Simulation summary

PBE run on Ag3As (P63/mmc), neutral Ag interstitial, 24-atom cell finished: electronic density of states near the Fermi level (within about 0.4 eV) = 0.276 states/eV per atom
PBE run on Zr5Al2C3 (R-3m), Ta substituting for Zr (site 1 of 3), 20% Ta finished: electronic density of states near the Fermi level (within about 0.4 eV) = 0.344 states/eV per atom
r2SCAN+SOC run on Pt5Cu3Al2 (C2/m) finished: electronic density of states near the Fermi level (within about 0.4 eV) = 0.475 states/eV per atom
optB86b-vdW run on B11 ZrAg (P4/nmm) finished: electronic density of states near the Fermi level (within about 0.4 eV) = 0.567 states/eV per atom
PBEsol run on NaPt3B (P6/mmm), neutral vacancy on the B sublattice, 30-atom cell finished: electronic density of states near the Fermi level (within about 0.4 eV) = 0.354 states/eV per atom
WC run on B2 LiHg, Zr substituting for Li, 1 in 16 finished: electronic density of states near the Fermi level (within about 0.4 eV) = 0.388 states/eV per atom
PBE run on HfTa2W3C6 (Pm) finished: electronic density of states near the Fermi level (within about 0.4 eV) = 0.361 states/eV per atom
SCAN run on TiWAl6 (C2/m), neutral vacancy on the Al sublattice (next to 8 Al, 3 Ti and 1 W), 24-atom cell finished: electronic density of states near the Fermi level (within about 0.4 eV) = 0.375 states/eV per atom